Calculated properties

According to r2SCAN+rVV10, the band of the Hf-N stretch of N bonded to two C and Hf (mixed with the rock of CH3 bonded to N; the 2nd highest in wavenumber of 3 such; one mode per cell) at the reacting site after the step O-H* + Hf(NEtMe)4 → O-Hf(NEtMe)3* + HNEtMe on amorphous SiO2 with 4.1 OH per nm² (1.5 nm² cell) (remark: not checked against measurements; one small patch, and a learned potential made the glass; the product may have lower forms) has a surface-normal component of the infrared intensity per cell of 0.8 km/mol.